DFT results

Calculations on AlB3N4 (space group Amm2) (at 1 GPa) with GFN1-xTB (tight binding) (remark: doubtful: it relaxed to a cell whose proportions differ from the given one's by over 8%) yield a me* of 1.24 m₀.
With Tersoff (force field), we obtain for GeSi2 (space group Imma) (at 6 GPa) a cell volume per atom of 19.7 Å³/atom.
With SevenNet-l3i5 (machine-learned potential), we obtain for AuPd2Sn (space group Ama2) a Voigt–Reuss–Hill shear modulus of 16.32 GPa, a Hill-averaged Young's modulus of 46.91 GPa, a ν (Hill average) of 0.437, a longitudinal wave speed cL in a polycrystal of 3.407 km/s, a polycrystalline shear wave velocity of 1.139 km/s and a θD from elastic constants of 148.8 K.
Calculations on CdHgTe2 (space group P-4m2) with PET-OMat-S (machine-learned potential) yield a cell volume per atom of 36.7 Å³/atom.
Calculations on ZnSn3O4 (space group C2/m) with rev-vdW-DF2 yield a ΔHf of -1.27 eV/atom.
Calculations on GaAl5N6 (space group P31m) with optB88-vdW yield a calculated min. direct gap of 3.820 eV.
With PBEsol, we obtain for ordered Hf0.25Zr0.75S2 (space group Pmm2) a ρ_calc of 4.920 g/cm3, an average nearest-neighbor distance of 2.528 Å, an a-axis lattice constant of 4.360 Å, a b of 8.712 Å, a c lattice constant of 6.298 Å and an avg. 1NN shell distance (S site) of 2.800 Å.
With PBE, we obtain for MnHgSe2 (space group Cm) (+3% uniaxial strain along [001], other dimensions held) an average nearest-neighbor distance of 2.592 Å, a minimum distance from Mn to its nearest neighbors of 2.553 Å and a longest Mn bond length in the first coordination shell of 2.601 Å.
Calculations on ordered MnGa0.5Al0.5 (space group Pmmm) (spins alternating (010) planes) with RPBE yield a cell volume per atom of 13.9 Å³/atom.
Calculations on Sc4AlN5 (space group Immm) (+4.5% biaxial strain in the (001) plane, other dimensions held) with r2SCAN yield an average nearest-neighbor distance of 2.228 Å, a minimum distance from Al to its nearest neighbors of 2.176 Å and a longest Al bond length in the first coordination shell of 2.330 Å.
Calculations on BiPb (space group Fm-3m) with PET-OMat-S (machine-learned potential) yield a Voigt–Reuss–Hill shear modulus of 13.92 GPa, a Hill-averaged Young's modulus of 37.82 GPa, a C11 of 98.30 GPa, a C12 of 17.64 GPa, a C44 of 5.50 GPa and a ν (Hill average) of 0.358.
Calculations on ordered Mg0.6Zn0.4O (space group Immm) with HSE06 yield a calculated bandgap of 4.27 eV.
Calculations on C15 Pd2Ca (space group Fd-3m) (at 4.5 GPa) with PBE yield a cell volume per atom of 18.5 Å³/atom.
With HSE06, we obtain for Sr2BaPAs (space group P4mm) a calculated bandgap of 1.80 eV.
Calculations on pyrochlore Mn2Sc2O7 with r2SCAN yield a largest single-site spin moment (m_max) of 2.940 μ_B.
With PBE+D3(BJ), we obtain for SbNbS4 (space group P-6m2) an electronic DOS in a window of about ±0.2 eV centered on the Fermi energy of 0.644 states/eV per atom.
Calculations on W2MoS9 (space group Cmmm) with PET-OMAD-S (machine-learned potential) yield a B0 of 73 GPa.
With PBEsol, we obtain for Al2PSb (space group P-4m2) (Pm order with 67% unlike pairs) a ΔE relative to the R3m configuration of -14.94 meV per atom.
Calculations on RbTl2CrO3 (space group Pnma) with PBE+U yield a largest single-site spin moment (m_max) of 2.900 μ_B.
With PBE, we obtain for ZnSnSe2 (space group R-3m) a ΔHf of -0.44 eV/atom.
Calculations on Hf3SnO8 (space group Immm) (on the lattice of SnGe3O8) with LAK yield a me* of 0.67 m₀.
Calculations on ordered YSc0.5In0.5N2 (space group R3m) (+1% biaxial strain in the (11-20) plane) with PBE (remark: doubtful) yield a me* of 0.37 m₀.
With PBEsol, we obtain for Li6Cl5I (space group Cmmm) a ρ_calc of 2.645 g/cm3, an average nearest-neighbor distance of 2.509 Å, an a-axis lattice constant of 5.286 Å, a b of 15.58 Å, a c lattice constant of 5.271 Å and a mean Li-site bond distance (CN = 6) of 2.627 Å.
Calculations on ordered Mg0.5Zn0.5SnSb2 (space group I-4) with MACE-MPA-0 (machine-learned potential) yield a lowest ω_opt(Γ) (< 0 if imaginary) of 39.55 1/cm.
Calculations on TeSe2 (space group P43212) with HSE06@PBE yield a calculated min. direct gap of 1.461 eV.
With LDA, we obtain for rutile-type ZrO2 (space group P42/mnm) (remark: doubtful: it includes the strain energy of another functional's geometry) a relative energy vs. the Pca21 polymorph of 80.27 meV per atom.
Calculations on cubic barium tin oxide (-0.5% uniaxial strain along [001]) with GLLB-SC (remark: doubtful) yield a hole effective mass (harmonic mean over directions) of 1.294 m₀.
With PBEsol, we obtain for ordered AlP0.5As0.5 (space group P-4m2) (+2% uniaxial strain along [110], other dimensions held) a lowest ω_opt(Γ) (< 0 if imaginary) of 85.71 1/cm.
With r2SCAN, we obtain for ScYBN3 (space group Pm) a me* of 0.69 m₀.
Calculations on AlNbO4 (space group Cmmm) (+0.8% biaxial strain in the (010) plane) with MACE-MPA-0 (machine-learned potential) yield an E_strain of 2.013 meV per atom and an average in-plane stress (σxx + σyy)/2 (tensile > 0) of 3.721 GPa.
Calculations on manganese(II) sulfide (MnS) (space group I-4m2) (+2% biaxial strain in the (001) plane, other dimensions held) with PBEsol yield a magnetic moment per atom of 0.00 μB/atom.
Calculations on GaInC3N6 (space group R3c) with MACE-MPA-0 (machine-learned potential) yield a ΔHf of -0.07 eV/atom.